Calculated properties

SrHfGeO5 in C2/c by DFT-r2SCAN -> bulk modulus 112 GPa
KTl3UO5 in Cm by DFT-r2SCAN -> bulk modulus 36 GPa
Li₇Ti₁₂CuB₃₂Cl in R3m by DFT-r2SCAN -> bulk modulus 101 GPa
MnSnSi₂O₆ in C2/c by r²SCAN+U -> bulk modulus 105 GPa
Cs₃Y₂I₉ in R-3c by DFT-r2SCAN -> bulk modulus 10 GPa
AlTiSbO₆ in P4₂nm by DFT-r2SCAN -> bulk modulus 227 GPa
RbY₂₁Ni₁₄Si₁₄Cl₁₄ in P-6 by r²SCAN+rVV10 -> bulk modulus 26 GPa
TiTa11WSi3B14 in Pmmn by DFT-r2SCAN -> bulk modulus 285 GPa
Ca₃V₁₇O₂₀ in R-3m by r²SCAN+U -> bulk modulus 173 GPa
LiCuAl in P3m1 by DFT-r2SCAN -> bulk modulus 82 GPa
MgHf3C2N2 in R-3m by DFT-r2SCAN -> bulk modulus 215 GPa
Cd8Be3O11 in Cc by DFT-r2SCAN -> bulk modulus 119 GPa